Computed values

At the DFT (PBE) level, the (110) surface of LiAg2Cd (Fm-3m) (9.4 Å film) shows an average distance from each atom to its closest neighbor of 2.811 angstrom, a film thickness t from the outermost nuclear positions of 7.872 angstrom and a shortest nearest-neighbor distance of 2.790 angstrom. According to PBE+D3(BJ), a freestanding sheet of 3R-molybdenum disulphide (thickness of 2 layers) has a hole effective mass mh* harmonically averaged over directions of 0.980 m₀. At the PET-OMAD-S (machine-learned potential) level, CuPt-ordered GaAlAs2(11-20) surface (8.0 Å slab) shows a surface energy per unit area of 0.7 J/m². According to HSE06@PBE, the (010) surface of Ge5STe4 (Cm) (4.2 Å film) has an electron affinity χ of 3.8 eV. At the r2SCAN meta-GGA level, a slab model of the (110) surface of Mn2PdNi (≈8-Å-thick layer with the outermost Mn substituted by Co, indices in the ordered crystal's lattice basis) shows a magnetic moment of 1.7 μ_B/atom. According to HSE06 hybrid DFT, the (11-20) surface of InAlP2 (R3m) (4.0 Å film) has a theoretical minimum vertical band gap of 2.941 eV. In experiments on Al0.5In0.5P (alloy, F-43m), the smallest direct gap is 2.61 eV (film, 6e+17 carriers per cm³, p-type cladding layer in laser structure, photoreflectance). At the HSE03 level, the Cu_Mg defect in MgCdSTe (P3m1, trigonal) (ε_biaxial = +1%, strain plane (0001) in the ordered-cell basis, doping level 1/9) shows a theoretical widest DOS gap near the Fermi level EF of 0.625 eV, a theoretical E_LUMO − E_HOMO of 0.330 eV and a maximum atom-resolved spin moment of 0.272 μ_B. At the PET-MAD-S 1.6 (machine-learned potential) level, K3NaGa6 (I4mm, tetragonal) shows a highest Γ-point phonon frequency of the simulation cell of 274.8 cm^-1.